{"formula": "bare β-Si3N4(0001)", "case": "reaction SiH(NMe2)3 → SiH(NMe2)2* + NMe2* (dissociative adsorption), 1.50 nm² cell", "xc": "transition-state theory on RPBE//r²SCAN+rVV10", "remark": "r2SCAN+rVV10 missed its lab check on barriers; a higher saddle may lie on the way", "log10 of the rate constant of crossing the barrier in s⁻¹ (from the adsorbed state, 100 °C)": 9.4, "log10 of the rate constant of crossing the barrier in s⁻¹ (from the adsorbed state, 200 °C)": 10.3, "log10 of the rate constant of crossing the barrier in s⁻¹ (from the adsorbed state, 300 °C)": 10.9, "log10 of the rate constant of crossing the barrier in s⁻¹ (from the adsorbed state, 400 °C)": 11.3}
{"formula": "molybdenum (110) (clean starting surface, added fluorine coverage 21.5 nm⁻²)", "case": "recoil ejection of F from the surface, kick along the outward normal to the F atom, which has 1 F-Mo bond to the surface and is outermost, 0.84 nm² cell at 0 K", "xc": "r²SCAN molecular dynamics", "remark": "not checked against measurements", "outward kinetic energy left to the F once it has escaped (estimated after a recoil of 5.745 eV) [eV]": 0.18, "outward kinetic energy left to the F once it has escaped (estimated after a recoil of 7.658 eV) [eV]": 2.20}
{"formula": "reaction Sc(Me-amd)Cp2* → Sc(cyclo[CCHCHCHCH])(Me-amd)(Cp)* + H* on Sc/Si-terminated ScSi(010) (axes c < a < b)", "case": "Me-amd: N,N'-dimethylacetamidinate", "xc": "harmonic transition-state theory on RPBE//rev-vdW-DF2", "remark": "an adsorbate's ring lies on the surface, and has nearly left its metal", "log10 of the forward rate constant in s⁻¹ (200 °C)": 4.9, "log10 of the forward rate constant in s⁻¹ (300 °C)": 6.4, "log10 of the forward rate constant in s⁻¹ (400 °C)": 7.5, "log10 of the backward rate constant in s⁻¹ (300 °C, per site at unit coverages)": 2.2}
{"formula": "gold", "sg": "Fm-3m", "case": "Au-site Sn impurity at the 60° dislocation (b = 1/2⟨110⟩), Burgers vector 1/2⟨110⟩, line along ⟨110⟩, glide plane (111), one defect per 8.7 Å of line", "xc": "PBEsol", "remark": "the same calculation in r2SCAN missed its lab check in other metals", "binding energy to the dislocation (positive if they attract) [eV]": 0.29}
{"formula": "Zr diffusion along the Σ5 (310)[001] symmetric tilt grain boundary in fcc Rh", "xc": "RPBE", "remark": "the same calculation in r2SCAN missed its lab check; may depend on the cell's width", "segregation energy from its most stable site in bulk Rh (negative if bound) [eV]": -0.80}
{"formula": "elementary step *SiBr₄ → *SiBr₃ + *Br on tetragonal-phase MoSi₂(110) with mixed Mo/Si termination", "xc": "harmonic transition-state theory on rev-vdW-DF2", "remark": "this method missed its lab check on barriers; the barrier may be too low, as DFT didn't follow the whole path", "log10 of the forward rate constant in s⁻¹ (200 °C)": 8.8, "log10 of the forward rate constant in s⁻¹ (300 °C)": 9.4, "log10 of the forward rate constant in s⁻¹ (400 °C)": 9.8, "log10 of the backward rate constant in s⁻¹ (300 °C, per site at unit coverages)": 3.9, "log10 of the reaction probability per collision from the gas (300 °C)": 0.0}
{"formula": "α-quartz SiO2(0001) with 9.7 geminal silanols per nm²", "case": "etch step (*O)SiF3 + H(g) → *O• + SiHF3(g) (H• breaking the last Si-O back bond, from the Si side; once the site has reacted with 1 HF), 1.44 nm² cell", "xc": "r²SCAN+rVV10", "remark": "charges from the smooth valence density", "Bader charge of the reacting O atom at the transition state [e]": -0.97, "Bader charge of the reacting Si atom at the transition state [e]": 3.13, "Bader charge of the reacting H atom at the transition state [e]": -0.59}
{"formula": "cubic Sc2O3", "sg": "Ia-3", "case": "Al on Sc's site, on the Sc site with 6 O neighbours at a mean 2.12 Å, net spin 1 μB at charge +1 and 0 μB at charge 0, in a metastable form at charge 0", "xc": "HISS", "remark": "from an extrapolated curve; such barriers missed their lab check, and real ones can be far lower", "Marcus capture barrier (electron capture at charge +1) [eV]": 2.20, "classical capture barrier from the configuration-coordinate curves (hole capture at charge 0) [eV]": 0.03, "Marcus capture barrier (hole capture at charge 0) [eV]": 0.02}